When Al6Se5S (P3m1) (at 0.5 GPa) is calculated with TASK (remark: doubtful), the me* is 0.55 m_e.

When Au2WS4 (I-42m) is calculated with LDA, the hole eff. mass (directional harmonic avg.) is 0.596 m_e, the Voigt–Reuss–Hill shear modulus is 25.40 GPa, the Hill-averaged Young's modulus is 63.56 GPa, the C11 is 131.4 GPa and the C12 is 24.87 GPa.

We ran HSE12s on MnNiSe2O8 (P-3m1) (remark: not the ground state) and found that its computed bandgap energy is 5.00 eV.

When IrAsF6 (R-3) is calculated with PBEsol, the static k value is 14.1.

We ran HSE06 on NbIr3 (P63/mmc) and found that its computed bandgap energy is 0.00 eV.

We ran MACE-MPA-0+D3(BJ) (machine-learned potential) on AgAuS (Ima2) and found that its enthalpy of formation is 0.00 eV atom⁻¹.

We ran LDA on PdNi3B2 (Fmm2) (+2% uniaxial strain along [100], other dimensions held) and found that its DOS within ~0.2 eV of EF is 0.574 states/eV per atom.

When SrPbMgH6 (P3m1) is calculated with PBEsol, the volume per atom is 11.8 Å3/atom.

We ran GAM on Sr3CaAu6Ag2 (F222) (at 1 GPa) and found that its DOS within ~0.4 eV of EF is 0.335 states/eV per atom.

When Sc5Ag4Sn (P4/mmm) (on the lattice of Sc5Ag4Al) is calculated with HSE06 (remark: doubtful: the average over energy may be far from the value at the Fermi level itself, and can even change the other way), the DOS within ~0.2 eV of EF is 0.535 states/eV per atom.

When Cd3SnHgSe5 (R3m) is calculated with PBEsol, the DOS within ~0.2 eV of EF is 0.174 states/eV per atom.

We ran r2SCAN on lead metastannate (PbSnO3) (R-3) and found that its incompressibility is 36 GPa.

When Mg3Pb4S7 (R-3m) (+2.25% shear strain between [1-100] and [0001]) is calculated with SOGGA, the DOS within ~0.4 eV of EF is 0.041 states/eV per atom.

We ran r2SCAN+D3(BJ) on AuSbO2 (R-3m) and found that its enthalpy of formation is -0.06 eV atom⁻¹.

We ran r2SCAN on Y4Ag3Zn (P4/mmm) (+2% biaxial strain in the (001) plane, other dimensions held) and found that its computed bandgap energy is 0.00 eV.

When Sn2Ta2O7 (C2/m) is calculated with HSE06, the computed bandgap energy is 2.64 eV.